When the (10-11) surface of Fe3Ga2 [R-3m] (4.2 Å film) is calculated with PBEsol+SOC, the magnetization M is 1.4 μ_B/atom.